Calculated properties

| crystal | case | functional | remark | result |
|---|---|---|---|---|
| TiO2 (anatase, (101) surface, no adsorbates) | ordered monolayer of the sulfonic acid C6H6O3S (R-SO3H → RSO3* + H*, R = phenyl, H* on a surface anion), 3.45 molecules per nm², 2 per cell | rev-vdW-DF2 | not checked against measurements | reaction energy per molecule (from the uncoated surface and the gas, negative if favourable) -1.92 eV; reaction energy per area (from the uncoated surface and the gas, negative if favourable) -6.6 eV/nm² |
| bare Cu(111) | ordered monolayer of the carboxylic acid C7H5F9O2 (R-COOH → RCOO* + ½ H2, R = 1H,1H,2H,2H-perfluorohexyl), 2.6 molecules per nm², 1 per cell | BEEF-vdW on rev-vdW-DF2 geometries | not checked against measurements | reaction energy per molecule (from the uncoated surface and the gas, negative if favourable) -0.73 eV; work function of the uncoated surface 4.99 eV |
| pristine (111) face of Cu2O | ordered monolayer of the carboxylic acid C12H24O2 (R-COOH → RCOO* + H*, R = undecyl, H* on a surface anion), 4.84 molecules per nm², 3 per cell | r2SCAN+rVV10 on rev-vdW-DF2 geometries | not checked against measurements; a non-stoichiometric surface may be more stable; not every molecule is bonded to the surface; protons moved, so the layer isn't quite the equation's product; includes a rearrangement of the surface | reaction energy per molecule (from the uncoated surface and the gas, negative if favourable) -2.22 eV |
| β-Si3N4(0001) with OH at 6.0 × 10¹⁴ cm⁻² and NH at 6.0 × 10¹⁴ cm⁻² | ordered monolayer of the silanetriol C11H26O4Si (O-H* + R-Si(OH)3 → O-Si(OH)2R* + H2O, R = 11-hydroxyundecyl), 2 molecules per nm², 1 per cell | r2SCAN+rVV10 on rev-vdW-DF2 geometries | not checked against measurements; the silanes aren't cross-linked | reaction energy per molecule (from the uncoated surface and the gas, negative if favourable) -1.57 eV |
| bare (-111)-oriented monoclinic ZrO2 surface | ordered monolayer of the phosphonic acid C6H7O3P (R-PO(OH)2 → RPO3H* + H*, R = phenyl, H* on a surface anion), 4.51 molecules per nm², 2 per cell | rev-vdW-DF2 | not checked against measurements | reaction energy per molecule (from the uncoated surface and the gas, negative if favourable) -2.78 eV; reaction energy per area (from the uncoated surface and the gas, negative if favourable) -12.5 eV/nm² |
| pristine (100) face of TiN | ordered monolayer of the phosphonic acid C2H7O3P (R-PO(OH)2 → RPO3H* + ½ H2, R = ethyl), 4.48 molecules per nm², 2 per cell | BEEF-vdW on rev-vdW-DF2 geometries | not checked against measurements | reaction energy per molecule (from the uncoated surface and the gas, negative if favourable) -2.74 eV; work function of the uncoated surface 3.14 eV |
| (110) face of bare molybdenum | ordered monolayer of the carboxylic acid C19H38O2 (R-COOH → RCOO* + ½ H2, R = octadecyl), 4.77 molecules per nm², 1 per cell | optB88-vdW on rev-vdW-DF2 geometries | not checked against measurements; a carboxylate has bent over, and binds through its carbon too | reaction energy per molecule (from the uncoated surface and the gas, negative if favourable) -4.32 eV |
| clean α-Al2O3(0001) surface | ordered monolayer of the phosphonic acid C6H7O3P (R-PO(OH)2 → RPO3H* + H*, R = phenyl, H* on a surface anion), 3.41 molecules per nm², 2 per cell | optB88-vdW on rev-vdW-DF2 geometries | not checked against measurements; protons moved, so the layer isn't quite the equation's product; includes a rearrangement of the surface | reaction energy per molecule (from the uncoated surface and the gas, negative if favourable) -4.23 eV |
| (110) face of bare tungsten | ordered monolayer of the thiol C12H10S (R-SH → RS* + ½ H2, R = biphenyl-4-yl), 4.04 molecules per nm², 2 per cell | r2SCAN+rVV10 on rev-vdW-DF2 geometries | not checked against measurements | reaction energy per molecule (from the uncoated surface and the gas, negative if favourable) -3.29 eV; work function of the uncoated surface 5.02 eV |
| (111) face of bare gold | ordered monolayer of the carboxylic acid C5H10O2 (R-COOH → RCOO* + ½ H2, R = butyl), 3.92 molecules per nm², 2 per cell | rev-vdW-DF2 | not checked against measurements; without the herringbone reconstruction | reaction energy per molecule (from the uncoated surface and the gas, negative if favourable) -0.05 eV; reaction energy per area (from the uncoated surface and the gas, negative if favourable) -0.2 eV/nm²; work function of the uncoated surface 5.50 eV |
| (0001) face of bare ruthenium | ordered monolayer of the thiol C12H23F3S (R-SH → RS* + ½ H2, R = 12,12,12-trifluorododecyl), 3.17 molecules per nm², 1 per cell | rev-vdW-DF2 | not checked against measurements | reaction energy per molecule (from the uncoated surface and the gas, negative if favourable) -3.20 eV; reaction energy per area (from the uncoated surface and the gas, negative if favourable) -10.2 eV/nm²; work function of the uncoated surface 5.34 eV |
| bare (-111)-oriented monoclinic HfO2 surface | ordered monolayer of the alcohol C10H5F17O (R-OH → RO* + H*, R = 1H,1H,2H,2H-perfluorodecyl, H* on a surface anion), 3.44 molecules per nm², 3 per cell | r2SCAN+rVV10 on rev-vdW-DF2 geometries | not checked against measurements; protons moved, so the layer isn't quite the equation's product | reaction energy per molecule (from the uncoated surface and the gas, negative if favourable) -2.43 eV |
| (110) face of bare tantalum | ordered monolayer of the carboxylic acid C13H26O2 (R-COOH → RCOO* + ½ H2, R = dodecyl), 3.72 molecules per nm², 2 per cell | BEEF-vdW on rev-vdW-DF2 geometries | not checked against measurements; a carboxylate has bent over, and binds through its carbon too | reaction energy per molecule (from the uncoated surface and the gas, negative if favourable) -3.67 eV |
| bare Co(0001) | ordered monolayer of the alkyne C6H10 (R-C≡CH → RCC* + ½ H2, R = butyl), 4.76 molecules per nm², 1 per cell | rev-vdW-DF2 | not checked against measurements | reaction energy per molecule (from the uncoated surface and the gas, negative if favourable) -2.36 eV; reaction energy per area (from the uncoated surface and the gas, negative if favourable) -11.2 eV/nm²; work function of the uncoated surface 5.22 eV |
| bare AlN(10-10) | ordered monolayer of the thiol C12H26S (R-SH → RS* + H*, R = dodecyl, H* on a surface anion), 3.24 molecules per nm², 1 per cell | BEEF-vdW on rev-vdW-DF2 geometries | not checked against measurements | reaction energy per molecule (from the uncoated surface and the gas, negative if favourable) -3.65 eV |
| silanol-terminated alpha-quartz SiO2(0001) (9.7 OH nm⁻², all geminal) | ordered monolayer of the aminosilane C15H35NSi (O-H* + R-SiMe2(NMe2) → O-SiMe2R* + HNMe2, R = undecyl), 3.25 molecules per nm², 2 per cell | optB88-vdW on rev-vdW-DF2 geometries | not checked against measurements | reaction energy per molecule (from the uncoated surface and the gas, negative if favourable) -1.32 eV |